| Formula | Theory | Nearest-neighbor distance from adsorbate Al to surface Al [Å] | Shortest Cl–Al bond length between adsorbate and surface [Å] | d_max(Al-C) within the adsorbate [Å] | Maximum C-C bond length within the adsorbate [Å] | d_max(Al-Cl) within the adsorbate [Å] |
|---|---|---|---|---|---|---|
| AlCpCl2 adsorbed on Al-terminated Ni2Al3(10-11) | rev-vdW-DF2 | 2.54 | 2.31 | 2.54 | 1.44 | 2.57 |